monoclinic Cr2MnZnF8 (#12) was studied in vdW-DF2 (remark: not the ground state), where its largest spin moment on one atom equals 4.558 μB.
A F atom occupying an O lattice site (4-fold site) in M-type gadolinium tantalate (#15) (6.25% F doping) was studied in r2SCAN, where its largest spin moment on one atom equals 6.921 μB.
Within r2SCAN+D3(BJ), trigonal Rb2RhF6 (#164) is found to have a largest spin moment on one atom of 0.651 μB.
the α-TeVO4 (001) surface (12.1 Å thin film) was studied in HSE12, where its largest spin moment on one atom equals 0.838 μB.